ordered Ge$_{1.5}$Si$_{1.5}$N$_{4}$ in R3, #146, neutral vacant N site (next to 1 Ge and 2 Si), simulation box of 28 atoms
functional: PBE
mean outward displacement of first-shell atoms from the defect site: -0.042 Å
maximum host-atom displacement Δr$_{max}$: 0.300 Å

ZnS in R3m, #160, neutral vacant S site (site 4 of 4), simulation box of 32 atoms
functional: PBEsol
mean outward displacement of first-shell atoms from the defect site: -0.222 Å
maximum host-atom displacement Δr$_{max}$: 0.545 Å

WSiC$_{2}$ in P3m1, #156, neutral vacant W site, simulation box of 36 atoms
functional: PBEsol
mean outward displacement of first-shell atoms from the defect site: 0.167 Å
maximum host-atom displacement Δr$_{max}$: 0.746 Å

ordered W$_{0.5}$Mo$_{0.5}$SSe in Pm, #6, neutral vacant Mo site (site 2 of 2), simulation box of 24 atoms
functional: r2SCAN+D3(BJ)
mean outward displacement of first-shell atoms from the defect site: 0.013 Å
maximum host-atom displacement Δr$_{max}$: 0.471 Å

hcp Al, neutral vacancy, 36-atom simulation cell, -2.4% equibiaxial strain parallel to (0001)
functional: PBE
mean outward displacement of first-shell atoms from the defect site: -0.037 Å
maximum host-atom displacement Δr$_{max}$: 0.045 Å

LaScIr$_{4}$ in F-43m, #216, neutral antisite Ir on the Sc sublattice, simulation box of 24 atoms
functional: PBEsol
mean outward displacement of first-shell atoms from the defect site: -0.013 Å
maximum host-atom displacement Δr$_{max}$: 0.214 Å

ordered In$_{0.2}$Ga$_{0.4}$Al$_{0.4}$As in Imm2, #44, neutral vacant Ga site (site 2 of 2), simulation box of 30 atoms
functional: LDA
mean outward displacement of first-shell atoms from the defect site: -0.251 Å
maximum host-atom displacement Δr$_{max}$: 0.284 Å

ordered ZrTa$_{0.5}$Nb$_{0.5}$N$_{2}$ in P-6m2, #187, neutral antisite Ta on the Nb sublattice, simulation box of 32 atoms
functional: PBE
mean outward displacement of first-shell atoms from the defect site: -0.013 Å
maximum host-atom displacement Δr$_{max}$: 0.014 Å

NaSn$_{2}$ in C2/m, #12, neutral vacant Sn site (site 5 of 5), simulation box of 24 atoms
functional: PBEsol
mean outward displacement of first-shell atoms from the defect site: -0.234 Å
maximum host-atom displacement Δr$_{max}$: 1.018 Å

CdZn$_{5}$S$_{6}$ in P3m1, #156, neutral vacant S site (site 5 of 6), simulation box of 36 atoms
functional: PBEsol
mean outward displacement of first-shell atoms from the defect site: -0.249 Å
maximum host-atom displacement Δr$_{max}$: 0.606 Å

CoAl5 in P2/m, neutral Al-on-Co antisite, under +2% of biaxial strain in the (001) plane ({111} on the underlying cubic axes), 24-atom cell
functional: PBE
mean outward displacement of first-shell atoms from the defect site: 0.096 Å
maximum host-atom displacement Δr$_{max}$: 0.169 Å

η-Hf3N2 in R-3m, neutral Hf vacancy (6-fold site), 35-atom cell
functional: r²SCAN
mean outward displacement of first-shell atoms from the defect site: 0.126 Å
maximum host-atom displacement Δr$_{max}$: 0.127 Å